Calculated properties

* oxygen vacancy with an added nitrogen atom near the interface of monoclinic HfO2(001) deposited on amorphous SiO2, within monoclinic HfO2, 0.8 Å away from interface no. 2: HISS (remark: one site in one model; the passivant doesn't stay bonded at the defect; the same calculation in HSE06 missed its lab check) height of the +4/+3 charge-state transition level above the valence band maximum of monoclinic HfO2 1.24 eV